Task: estimate the rMS-RPBEl result for a neutral interstitial boron atom in GaNSc2Y (space group P4/mmm, #123) (30-atom cell, from the pure elements) (remark: doubtful: it includes the strain energy of another functional's geometry).
Answer: formation energy 0.2 eV

Task: estimate the r2SCAN+D3(BJ) result for a neutral interstitial oxygen atom in ordered W0.5Mo0.5SSe (space group P-6m2, #187) (36-atom cell, from the pure elements) (remark: doubtful: the cells may differ in a second way, such as a distortion that only some of them made, so their differences needn't come from the stated change).
Answer: formation energy 0.0 eV

Task: estimate the DFT-LDA result for a neutral Al-on-P antisite in Ga2AlN2P (space group Imm2) (30-atom cell, from the pure elements) (remark: doubtful: it includes the strain energy of another functional's geometry).
Answer: formation energy 2.7 eV

Q: What does r2SCAN+rVV10 give for a neutral vacancy on the rhodium sublattice (12-fold site) in Ga2PtRh3 (space group P2/m, #10) (24-atom cell, from the pure elements) (remark: doubtful: it includes the strain energy of another functional's geometry)?
A: The formation energy is 1.4 eV.

Task: estimate the optB88-vdW result for a neutral vacancy on the tin sublattice (site 5 of 6) in Ge3SiSn3 (space group Cm, #8) (42-atom cell, from the pure elements) (remark: doubtful: it includes the strain energy of another functional's geometry).
Answer: formation energy 0.9 eV

Task: estimate the PET-OMAD-S (machine-learned potential) result for a neutral niobium-on-molybdenum antisite (site 3 of 3) in Mo5Nb6Pt (space group C2/m, #12) (24-atom cell, from the pure elements).
Answer: formation energy 0.2 eV

Q: What does PET-OMat-S (machine-learned potential) give for a neutral vacancy on the arsenic sublattice in As2BaMg2 (space group I4/mmm, #139) (45-atom cell, from the pure elements)?
A: The formation energy is 2.6 eV.

Task: estimate the HSE06 hybrid DFT result for a neutral Ge-on-Si antisite (site 1 of 4) in Sn5Ge3Si4 (space group P3m1) (36-atom cell, from the pure elements) (remark: doubtful: it includes the strain energy of another functional's geometry).
Answer: formation energy -0.1 eV